metathesis reaction Ti(CH3)2I2 + Al(CH3)3 → Ti(CH3)3I + Al(CH3)2I in the gas phase | r2SCAN-D4//ωB97X-D3(BJ) (remark: not checked against measurements; a lower saddle may exist; part of the path wasn't followed, so the barrier may be higher) | H(TS) − ΣH(isolated reactants) at 298 K for the singlet path: 24.0 kJ mol⁻¹